Simulation summary

Compound & Case & Functional & Remark & Rice-Wang change in the work of separation per solute atom (negative if embrittling) (solute on the graphene fracture surface) [eV] \\
\hline
S at the coincidence interface of Ru(0001) with two sheets of graphene & area per solute 0.82 nm², commensurate at 13:16 surface cells, twist angle of 13.9°, in-plane strains of -1% and -1% in the graphene & RPBE+D4 & the same calculation in r2SCAN missed its lab check; an idealized interface, with no sites tried inside the graphene; its dispersion energy is unsure; its electronic state is unsure & 3.40 \\